Within ωB97M-V//r2SCAN+rVV10 with a CCSD(T) cluster correction, the reaction O-ZnMe* + H → O-Zn* + CH4 (ligand's removal by a hydrogen atom; following O-H* + ZnMe2 → O-ZnMe* + CH4; the grafted Zn is bonded to one O of the surface) on α-cristobalite SiO$_2$(101) surface with a single-silanol density of 4.9 nm⁻² (in-plane supercell area 1.63 nm²) (remark: not checked against measurements) is found to have an E$_a$ from the adsorbed state of 0.69 eV, an energy of the transition state above the separated reactants of 0.69 eV, an E$_a$,rev (from adsorbed products) of 2.22 eV and an overall activation energy, largest rise from any state to a later one, with desorption included of 0.69 eV. A surface O atom (bonded to 2 Hf, and to Ta of the adsorbate; 1.2 Å below the adsorbate-free surface's top heavy atom) beside the adsorbed product of the step O-H* + Ta(NMe2)5 → O-Ta(NMe2)4* + HNMe2 on amorphous HfO$_2$ surface with OH at an areal density of 6.7 nm⁻² (0.84 nm⁻² coverage) was studied in r2SCAN+rVV10 (remark: one small patch, and a learned potential made the glass; the product may have lower forms), where its smallest bonded O–Hf distance equals 2.07 Å, its largest bonded O–Hf distance equals 2.19 Å and its O–Ta bond length to the adsorbate equals 2.05 Å.